La3AgSnS7 (P63)
functional: the Bethe-Salpeter equation for an X-ray absorption spectrum (on r²SCAN's bands)
remark: at one of S's 3 sites
cross-section at the first peak of the S K edge by the Bethe-Salpeter equation: 0.20 Mb

Mg$_2$ZnTe$_3$ (Cmc2$_1$), temperature: 300
functional: r2SCAN meta-GGA
lattice thermal conductivity in its best direction at 300 K by the Boltzmann equation in r2SCAN: 10.81 W/(m K)
mean lattice thermal conductivity with one isotope of each element at 300 K by the Boltzmann equation in r2SCAN: 10.02 W/(m K)
share of the heat-carrying phonons' scattering that is by four-phonon collisions at 300 K by the Boltzmann equation in r2SCAN: 17.4 %
free path beyond which half of the heat is carried at 300 K by the Boltzmann equation in r2SCAN: 196.9 nm
lattice thermal conductivity along a at 300 K by the Boltzmann equation in r2SCAN: 8.72 W/(m K)
lattice thermal conductivity along b at 300 K by the Boltzmann equation in r2SCAN: 9.58 W/(m K)

Ba2La2Cu2Ti2O11 (P4/mmm)
functional: r2SCAN meta-GGA
density: 6.44 g/cm³
energy above competing phases: -18 meV/atom
cohesive energy: 6.13 eV/atom

FeAlSi (I4mm)
functional: r²SCAN+DMFT at 600 K with a fixed double counting, paramagnetic, from the conductivity under 0.5 eV
plasma energy of the conductivity under 0.5 eV by DMFT: 2.54 eV

T2-V$_5$SiB$_2$(001) surface
functional: r2SCAN meta-GGA
surface energy: 3.03 J/m2

LiRa$_3$Ti$_5$Ta$_3$O$_{21}$ (Cmc2$_1$)
functional: r2SCAN meta-GGA
free path beyond which half of the heat is carried at 300 K by the Boltzmann equation in r2SCAN: 46.8 nm
share of the heat-carrying phonons' scattering that is by four-phonon collisions at 300 K by the Boltzmann equation in r2SCAN: 7.0 %

Pa$_2$Os(110) surface (I4/mcm)
functional: r²SCAN+rVV10
surface energy: 2.05 J/m2

SrBiO3 (R3)
functional: r2SCAN meta-GGA
calculated band gap: 2.12 eV